Computed values

Ta2VFe3 in P63/mmc, (10-10)-oriented surface, 8.4 Å slab
functional: GGA-PBEsol
WF: 4.41 eV

Hf2CoNi6 in C2/m, (001)-oriented surface, 11.9 Å slab
functional: HISS
remark: doubtful
WF: 4.67 eV

IrAl3 in Pnma, (010)-oriented surface, 11.5 Å slab
functional: HSE
WF: 3.67 eV

EuCuOSe in P4/nmm, (100)-oriented surface, 5.9 Å slab
functional: r²SCAN
WF: 4.39 eV